Simulation summary

We ran HSE06 on r²SCAN+rVV10 geometries on the 180° DW on (100) in o-ZrO2 (Pca21) (with the tetragonal pattern reversed and the polar layers in register, strained across the polar axis by +1.5% along a and 0% along b) (remark: not checked against measurements) and found that its domain-wall energy is 330.6 mJ/m² and its barrier for the whole wall to move one step with oxygen crossing the cation plane is 24.1 mJ/m².